CuAl2-type diiron boride, (101) facet, outermost layer Fe, subsurface B by r²SCAN => E_vac − EF 4.1 eV; vs experiment: Fe2B (I4/mcm): work function = 3.3 eV
Sc2MgGa2 in P4/mbm, (100) facet, outermost layer a half layer of Mg, subsurface Ga by r²SCAN => E_vac − EF 3.9 eV
Zr3PbO in Cmcm, (010) facet, outermost layer 2 Pb, subsurface 2 Zr by r²SCAN => E_vac − EF 4.6 eV
V5Sb4 in I4/m, (100) surface, ending in Sb over V by r²SCAN => E_vac − EF 4.6 eV
ScVP in P4/nmm, (001) facet, outermost layer Sc, subsurface P by r²SCAN => E_vac − EF 2.9 eV
Co5Ga6 in Immm, (101) surface, ending in half a plane of Co over 2 Ga by r²SCAN => E_vac − EF 4.3 eV
NiPdSi2 in Pmc21, (010) surface, ending in Pd over Si by r²SCAN => E_vac − EF 4.3 eV
Sc2MnRh5B2 in P4/mbm, (210) facet, outermost layer ScRh2 (out of Sc2MnRh3), subsurface Sc by r²SCAN => E_vac − EF 4.2 eV